Calculated properties

rev-vdW-DF2//r2SCAN+rVV10 predicts that the etch step (*O)2SiF2 + HF(g) + HF(g) → (*O)SiF3 + *OH + HF(g) (HF breaking the Si-O back bond, with a second HF as the proton's relay) on amorphous SiO2 with 4.1 OH per nm² (at a site where one Si atom starts bonded to F at 1.58, F at 1.58, O at 1.59, O at 1.61 Å, 1.45 nm² cell) (remark: not checked against measurements; one patch of a glass that a learned potential made; one site of one small amorphous model; the reference surface relaxed to a lower form; the surface is metastable, as it has a lower form) has a co-adsorption energy of both molecules before reaction (negative if bound) of -1.06 eV, a reaction energy (from the separated reactants to the separated products) of -0.23 eV, a reaction energy (from the separated reactants to the separated products, at the best site found) of -0.53 eV and a reaction energy (from the separated reactants to the adsorbed products, before desorption) of -0.91 eV.